First-principles data

Ba2La2CdO6 [I4/mmm] (on the lattice of Ba2La2MnO6) was studied in DFT-PBEsol (remark: doubtful), where its density of states within about 0.4 eV of the Fermi level equals 0.099 states/eV per atom.

the cadmium mercury telluride Cd₅HgTe₆ [C2/m] (at 4 GPa) was studied in LAK (remark: doubtful), where its density of states within about 0.4 eV of the Fermi level equals 0.206 states/eV per atom.

Within DFT-PBE, the lead hafnium niobium oxide Pb₃HfNb₂O₉ [Cmmm] is found to have a density of states within about 0.4 eV of the Fermi level of 0.318 states/eV per atom.

Within GFN1-xTB (tight binding), C₇Ge₃Si₂ [Cm] (ε_biax = -1.2% in the (100) plane) is found to have a density of states within about 0.4 eV of the Fermi level of 0.183 states/eV per atom.

Within DFT-PBE, the gold aluminum lead oxide Au₂AlPbO₄ [P6̄m2] (ε_biax = +3% in the (0001) plane) is found to have a density of states within about 0.4 eV of the Fermi level of 0.240 states/eV per atom, an energy relative to the unstrained cell of 9.600 meV/atom and a mean in-plane stress, positive in tension of 3.652 GPa.

hafnium monosilicide (HfSi) [Cmcm] was studied in DFT-PBEsol, where its density of states within about 0.4 eV of the Fermi level equals 0.369 states/eV per atom.

iridium dioxide (IrO₂) [Pa3̄] was studied in optB88-vdW, where its density of states within about 0.4 eV of the Fermi level equals 0.633 states/eV per atom, its shear modulus (Hill average) equals 142.2 GPa, its Young's modulus (Hill average) equals 368.9 GPa, its energy relative to the rutile structure equals 42.66 meV/atom, its Poisson's ratio (Hill average) equals 0.297 and its longitudinal speed of sound in a polycrystal equals 6.270 km/s.

the tantalum niobium carbide TaNbC [P3m1] (+3% [0001] uniaxial strain, lateral dimensions fixed) was studied in PW91, where its density of states within about 0.4 eV of the Fermi level equals 0.377 states/eV per atom.

Hf3ZrTi2N6 [Pm] was studied in LAK, where its density of states within about 0.4 eV of the Fermi level equals 0.359 states/eV per atom.

Within DFT-PBE, Ge₂Ni₃Pt₅Si₆ [Pm] ([100] axis strained uniaxially by +0.75%) is found to have a density of states within about 0.4 eV of the Fermi level of 0.305 states/eV per atom, an energy relative to the unstrained cell of 0.517 meV/atom and a uniaxial stress, positive in tension of 1.417 GPa.

Within LDA (VWN), CN₂Ti₃ [Cmcm] is found to have a density of states within about 0.4 eV of the Fermi level of 0.357 states/eV per atom.

Within DFT-r2SCAN, ordered Ta₀.₅Nb₀.₅Ru [P4mm] (at 4 GPa) (remark: doubtful: the average over energy may be far from the value at the Fermi level itself, and can even change the other way) is found to have a density of states within about 0.4 eV of the Fermi level of 0.766 states/eV per atom.

the hafnium molybdenum nitride HfMoN₂ [P3̄m1] (P3̄m1-ordered, unlike-pair fraction 8%) was studied in DFT-r2SCAN, where its density of states within about 0.4 eV of the Fermi level equals 0.401 states/eV per atom.

AlAuO₁₂Sb₄ [P2/m] was studied in DFT-PBE (remark: doubtful), where its density of states within about 0.4 eV of the Fermi level equals 0.101 states/eV per atom.

ordered Hf₀.₂₅Zr₀.₇₅Se₂ [R3̄m] was studied in DFT-PBEsol, where its density of states within about 0.4 eV of the Fermi level equals 0.370 states/eV per atom.

W₄Mo₂Ir₃Ag₃ intermetallic [Pm] (ε_biax = -2% in the (001) plane) was studied in DFT-PBEsol, where its density of states within about 0.4 eV of the Fermi level equals 0.619 states/eV per atom, its energy relative to the unstrained cell equals 20.58 meV/atom and its mean in-plane stress, positive in tension equals -10.73 GPa.

Within RPBE, iron monoantimonide (FeSb) [Cmcm] is found to have a density of states within about 0.4 eV of the Fermi level of 0.822 states/eV per atom and a largest spin moment on one atom of 1.790 μB.

Ag₅NiSn₂ intermetallic [Pmmn] (ε_biax = -0.8% in the (100) plane) was studied in DFT-PBEsol, where its density of states within about 0.4 eV of the Fermi level equals 0.386 states/eV per atom, its energy relative to the unstrained cell equals 1.025 meV/atom and its mean in-plane stress, positive in tension equals -1.207 GPa.

Within r²SCAN+rVV10, the molybdenum cobalt nickel phosphide Mo₂CoNiP₂ [P6̄2m] is found to have a density of states within about 0.4 eV of the Fermi level of 0.566 states/eV per atom.

the tin silicide Sn₇Si₅ [P3m1] (at 1.5 GPa) was studied in DFT-r2SCAN, where its density of states within about 0.4 eV of the Fermi level equals 0.158 states/eV per atom.

L12 NiPt₃ was studied in PBE+rVV10L, where its density of states within about 0.4 eV of the Fermi level equals 1.464 states/eV per atom and its largest spin moment on one atom equals 0.857 μB.

TiV2NbO8 [C2/m] (+1.6% biaxial strain in the (010) plane) was studied in DFT-PBE, where its density of states within about 0.4 eV of the Fermi level equals 0.465 states/eV per atom, its spin polarisation near the Fermi level equals 90.02 %, its largest spin moment on one atom equals 1.353 μB, its energy relative to the unstrained cell equals 5.449 meV/atom and its mean in-plane stress, positive in tension equals 5.337 GPa.

Ti3Mo3Al2C4 [P3m1] was studied in DFT-PBEsol, where its density of states within about 0.4 eV of the Fermi level equals 0.493 states/eV per atom.

Within DFT-PBE, MoNbSi₈Ti₂Zr₄ [Cm] ([010] axis strained uniaxially by -0.8%) is found to have a density of states within about 0.4 eV of the Fermi level of 0.486 states/eV per atom, an energy relative to the unstrained cell of 0.629 meV/atom and a uniaxial stress, positive in tension of -1.464 GPa.